Task: estimate the HSE06-D3(BJ)//r2SCAN+rVV10 with a ωB97M-V cluster correction result for the etch step (*O)2Si(CH3)2 + H2O(g) → (*O)2Si(CH3)(OH) + CH4(g) (H2O replacing CH3) on amorphous SiO2 with 4.1 × 10¹⁴ Si-CH3 groups/cm² (at the Si that starts bonded to O at 1.64, O at 1.65, C at 1.84 and C at 1.85 Å, whose 1.85 Å bond breaks, 1.45 nm² cell) (remark: r2SCAN+rVV10 missed its lab check on barriers; may include the release of crowding strain; one patch of a glass that a learned potential made; one site of one small amorphous model).
Answer: E_act (adsorbed reactants → TS) 2.43 eV

Task: estimate the optB88-vdW//rev-vdW-DF2 result for MoF5(a) → MoF4(a) + F(a) on Si-terminated t-MoSi2(112) predosed to a coverage of 6.5 Cl atoms/nm² (1.24 nm² cell) (remark: the same calculation in rev-vdW-DF2 missed its lab check on clean surfaces' barriers; the surface itself rearranges; the layer rearranges into a higher form than its reference, and a lower one may exist; may include a further rebuilding of the surface; it binds differently on the clean surface).
Answer: coverage-induced shift of the transition-state energy from its clean-surface value, both relative to the gas phase 1.87 eV

Task: estimate the r2SCAN+rVV10 result for PH3 on the hydrogen-terminated diamond (111) surface (one H per top-layer C atom) (coverage 1.14 per nm², intact).
Answer: surface deformation energy 0.00 eV, ΔE_def of the adsorbate 0.00 eV, interaction energy of the strained adsorbate and surface in the distortion/interaction analysis -0.17 eV, dispersion component of the adsorption energy from the nonlocal correlation functional -0.12 eV, ΔZPVE upon adsorption 0.02 eV and highest harmonic wavenumber of the adsorbate 2396 cm⁻¹

Q: What does harmonic transition-state theory on optB88-vdW//rev-vdW-DF2 give for *AlH(CH3)2Cl → *AlH(CH3)Cl + *CH3 on the Al-terminated (10-11) facet of Ni2Al3 (remark: the same calculation in rev-vdW-DF2 missed its lab check on barriers)?
A: The log10 of the forward rate constant in s⁻¹ at 200 °C is 7.8, the log10 of the forward rate constant in s⁻¹ at 300 °C is 8.5, the log10 of the forward rate constant in s⁻¹ at 400 °C is 9.0 and the log10 of the reverse rate constant in s⁻¹ at 300 °C, per site at unit coverages is 3.9.

Q: What does HSE06 on r2SCAN+rVV10 geometries give for titanium-doped ZrO2, antipolar orthorhombic phase (Pbca), dopant concentration 12.5% of cation sites (clamped to the polar phase's (111) plane at +2% biaxial strain, in its own lowest orientation, one quasi-random Zr28Ti4O64 cell) (remark: not checked against measurements; the polar phase is strongly distorted)?
A: The energy referenced to the polar Pca21 film is 44.9 meV per formula unit.

Task: estimate the rev-vdW-DF2 result for HCHO* dissociation to CH2* and O* on the PhEt-covered Ru(0001) surface (1.3 PhEt/nm²) (1.59 nm² cell, PhEt: ethylbenzene) (remark: this method missed its lab check on clean surfaces' barriers; the clean surface's cell may differ in width).
Answer: coverage-induced shift of the transition-state energy from its clean-surface value, both relative to the gas phase 0.06 eV

Q: What does hybrid DFT (HSE06) give for Sn-on-In substitutional defect near the amorphous Al2O3/amorphous In3GaZn2O8 heterointerface (0.0 Å into the amorphous Al2O3 from interface 1, at a site bonded to 5 O, Fermi level at the VBM of amorphous In3GaZn2O8, against grey Sn and tetragonal In) (remark: one site in one model; a hybrid's energy for a metal is a doubtful reference; not checked against measurements)?
A: The E_f (q = +1) is -2.23 eV.

Q: What does r2SCAN on r2SCAN+rVV10 geometries give for a surface O atom (bonded to Hf, and to Zr of the adsorbate; accepting an H bond from O; level with the adsorbate-free surface's top heavy atom) beside the adsorbed product of the step O-H* + ZrCp(NMe2)3 → O-Zr(C5H5)(NMe2)2* + HNMe2 on surface-hydroxylated m-HfO2(-111) (2.3 OH_t and 2.3 OH_br per nm²) (coverage 0.76 per nm²) (remark: the product may have lower forms)?
A: The atoms-in-molecules (AIM) charge on O in the ground state is -1.24 e and the final-state Bader charge of O, including the core-hole charge is -0.77 e.

Task: estimate the rev-vdW-DF2 result for the reaction Si2H6* + Cl* → SiH3SiH2* + HCl* on Si-terminated TaSi2(10-12) precovered with 9.2 Cl per nm² (1.53 nm² cell) (remark: the layer has a lower arrangement that the search missed; the barrier may be too high, as the path starts above the reactants' lowest state; the surface itself rearranges; may include a further rebuilding of the surface; the layer is metastable).
Answer: stretched Si-H bond length in the TS geometry (bond breaking) 1.87 Å, length of the forming H-Cl bond in the transition state 1.71 Å, TS imaginary mode frequency with a frozen slab (absolute value) 883 cm⁻¹, Q_ads^TS (Bader, net) -0.23 e and zero-point energy correction to the forward activation energy -0.08 eV

Task: estimate the ωB97M-V/SMD//B3LYP-D4 result for the aqueous oxidation of the Si-Si bond of Si(OH)3-Si(SiH3)2GeH3 (a cluster model of SiGe) by peracetic acid (3 further explicit waters, etchant at 1 mol/L, multistep oxidation) (remark: this method missed its lab check).
Answer: Gibbs energy of activation at 25 °C taken as the largest increase from the reactants or any preceding minimum 68.5 kJ/mol, log10 of the per-bond transition state theory rate in s⁻¹ at 25 °C in 1 M etchant 0.8 and log10 of the dilute-limit bimolecular TST rate constant per bond in M⁻¹ s⁻¹ at 25 °C 0.8

Task: estimate the r2SCAN on HSE06 geometries result for a complex of a Hf substitutional on In and an In vacancy defect in bixbyite diindium trioxide (charge -1, spin 1/2, on the In site with 6 O at a mean 2.18 Å and the In site with 6 O at a mean 2.19 Å, about C1 symmetry, nucleus: In with 6 O at 2.14 to 2.20 Å, 4.5 Å from the atom with the most spin) (remark: this charge is never the stable one).
Answer: ¹¹⁵In nuclear quadrupole coupling constant 140 MHz and Voronoi spin population of the atom 0.000 electrons

Q: What does DFT (r2SCAN) give for cleavage along the (10-11) plane of aluminium nitride (space group P63mc, hexagonal) (wurtzite structure, cut between atomic planes 0.39 Å apart, with Al outermost on both sides)?
A: The number of broken bonds per unit area is 17.1 per nm² and the longitudinal stiffness coefficient C_nnnn along the plane normal n is 390 GPa.

Task: estimate the B3LYP-D4/C-PCM result for Si–N bond scission by aqueous HF/H3PO4 in the SiN_x model cluster Si(OH)F2-NHSiH3 (3 further explicit waters, etchant at 1 mol/L, its parts already together, associative path) (remark: this method missed its lab check; ωB97M-V's Si-N barriers are far below those from measured etch rates).
Answer: free energy rise between the two structures that determine the ωB97M-V barrier (25 °C) 38.4 kJ/mol

Q: What does binary-encounter-Bethe (BEB) theory on G0W0 levels//ωB97X-D3(BJ) give for gaseous PEt3 (name: triethylphosphine) (remark: not checked against measurements)?
A: The ⟨σ_ion v⟩ for Maxwellian electrons at kT_e = 2 eV is 7e-16 m³/s, the ⟨σ_ion v⟩ for Maxwellian electrons at kT_e = 3 eV is 5.1e-15 m³/s, the ⟨σ_ion v⟩ for Maxwellian electrons at kT_e = 5 eV is 3.2e-14 m³/s and the ⟨σ_ion v⟩ for Maxwellian electrons at kT_e = 10 eV is 1.6e-13 m³/s.

Q: What does LAK ΔSCF on r2SCAN geometries give for a Ga atom (neighbours O at 1.85, 1.86 and 1.91 Å; H at 1.55 Å; nearest metal Zn at 2.96 Å; 1.55 Å from the defect) at an O vacancy holding two H (charge 0; as one H on metal and a hydroxyl; the missing O was bonded to 2 In and 1 Ga; nearest metals Ga at 1.9 Å, In at 2.3 Å, In at 2.5 Å, Zn at 3.2 Å and Zn at 3.8 Å) in amorphous In-Ga-Zn oxide (In:Ga:Zn = 5:1:6) (remark: not checked against measurements; a learned potential made the glass; it may ionize in a larger cell)?
A: The Ga 2p core-level shift (CLS) from the mean Ga binding energy in the pristine film is 0.17 eV.

Task: estimate the r2SCAN with HSE06 band edges result for a Re substitutional on Hf in ordered Hf0.5Zr0.5O2 (space group Cmmm, orthorhombic) (remark: spin-orbit coupling matters here, and is left out; less sure for a partly filled d or f shell; the carriers may be the host's own; a charge may not be stable; the host's gap may be too narrow).
Answer: (2-/3-) thermodynamic transition level above the valence band edge 4.96 eV and (2-/3-) thermodynamic transition level below the conduction band edge 0.33 eV